the gas-phase dissociation TiBr3⁻ → TiBr2 + Br⁻; ωB97M-V//ωB97X-D3(BJ) (remark: not checked against measurements); ΔE$_{diss}$(0 K) 2.76 eV